Computed values

Ba₂RhNbO₆ (space group Fm3̄m, No. 225), metal: Li, role: cathode; DFT-r2SCAN; average voltage vs. Li down to 1.5 V: 1.95 V; Li storage capacity down to 1.5 V: 142 mAh/g; volume expansion on discharge to 1.5 V vs. Li metal: 26 %
CsKVF₇ (space group Pmmn, No. 59); r2SCAN+U; average voltage vs. Li down to 1.5 V: 3.22 V; Li storage capacity down to 1.5 V: 264 mAh/g; volume expansion on discharge to 1.5 V vs. Li metal: 1 %
Li5Mn4O10 (space group P1), metal: Li, role: cathode, start: crystal; r2SCAN+U (remark: the crystal is unstable); average voltage vs. Li down to 1.5 V: 2.30 V
KLiPbCl₆ (space group R3, No. 146); r2SCAN+rVV10; average voltage vs. Li down to 1.5 V: 3.05 V; Li storage capacity down to 1.5 V: 230 mAh/g; volume expansion on discharge to 1.5 V vs. Li metal: 5 %